{"compound": "one V atom on free-standing monolayer graphene with a pore from four removed atoms (one C and its three nearest neighbours) edged by 6 atoms each bearing one H", "method": "RPBE on r2SCAN+rVV10 geometries", "remark": "the same calculation in r2SCAN+rVV10 missed its lab check; may not be converged", "transition-state energy relative to the isolated atom, for passage through the sheet [eV]": -1.61, "ETS for penetration vs. adatom on the pristine sheet [eV]": -0.95}
{"compound": "the gas-phase dissociative electron attachment e⁻ + OAc → CO2 + CH3⁻", "system": "parent molecule: the neutral radical of the acetato ligand", "method": "ωB97M-V//ωB97X-D3(BJ)", "remark": "not checked against measurements", "thermochemical threshold at 0 K [eV]": -0.67}